First-principles data

pyrite-type Bi2Pt, (001) face, 13.4 Å slab; GGA-PBEsol; E_surf 0.7 J/m^2
fluorite-type NiSi2, (110) face, 7.7 Å slab; GGA-PBE; E_surf 1.1 J/m^2
tetragonal O4SiSn (P-42_1m), (100) face, 8.9 Å slab; PET-MAD-S 1.6 (machine-learned potential); E_surf 1.1 J/m^2
ilmenite-type O3TiZn, (0001) face, 18.8 Å slab; SevenNet-l3i5 (machine-learned potential); E_surf 0.5 J/m^2
trigonal AlAs3In2 (P3m1), (11-20) face, 4.3 Å slab; GGA-PBE; E_surf 0.4 J/m^2
tetra-auricupride (AuCu), (110) face, 16.0 Å slab; r²SCAN (remark: doubtful: it includes the strain energy of another functional's geometry); E_surf 1.3 J/m^2
SrSi2 (P4332), (001) surface, 6.5 Å film; r²SCAN; E_surf 0.9 J/m^2
B19 IrW (Pmma), (001) face, 4.9 Å slab; r²SCAN (remark: doubtful: it includes the strain energy of another functional's geometry); E_surf 2.6 J/m^2